DFT results

Ba2FeO6Ru [Fm-3m] by PBEsol (remark: not the ground state) => lattice constant a 7.937 Å
InN6Sc5 [Pmmm] by r²SCAN => lattice constant a 3.205 Å, lattice constant b 4.528 Å, lattice constant c 9.586 Å
KLa2TaO6 [C2/m], Cl substituting for O (site 1 of 4), 1 in 24 by HSE06 => lattice constant a 12.87 Å, lattice constant b 5.863 Å, lattice constant c 8.955 Å, mean distance from the doped site to its 4 nearest neighbours 2.743 Å, change in volume per atom 2.804 %
CsLaS2 [R-3m], phosphorus incorporated on the sulfur sublattice (P_S), 1 in 14 by r²SCAN => lattice constant a 4.354 Å, lattice constant c 24.19 Å, mean distance from the doped site to its 3 nearest neighbours 3.000 Å, change in volume per atom 0.715 %
InK2O4Sc [P2/m], nitrogen incorporated on the oxygen sublattice (N_O) (next to 2 In and 1 Sc), 1 in 16 by HSE06 => lattice constant a 5.703 Å, lattice constant b 3.264 Å, lattice constant c 6.408 Å, mean distance from the doped site to its 3 nearest neighbours 2.222 Å, change in volume per atom 0.875 %
Ru2Sn3Ti3 [P-62m] by r²SCAN => lattice constant a 7.289 Å, lattice constant c 3.084 Å, density 8.213 g/cm³, mean distance to the nearest neighbour 2.730 Å, shortest distance between two atoms 2.706 Å
α-Al2O3 [R-3c] by r²SCAN => lattice constant a 4.756 Å, lattice constant c 12.99 Å [experimental value: a = 4.758 Å (sapphire)]
CsNaMg2Sb2 [P4mm], Sn substituting for Sb (site 2 of 2), 1 in 8 by r²SCAN => lattice constant a 4.717 Å, lattice constant c 9.373 Å, mean distance from the doped site to its 4 nearest neighbours 2.915 Å, change in volume per atom 0.183 %